First-principles data

DFT-r2SCAN predicts that anhydrous cadmium sulfate (Cmcm) has a band edge's slope at 300 K (conduction edge at a fixed lattice) of -0.46 meV/K, a band edge's zero point shift (conduction edge at a fixed lattice) of -192 meV and a band edge's shift at 300 K (conduction edge at a fixed lattice) of -286 meV.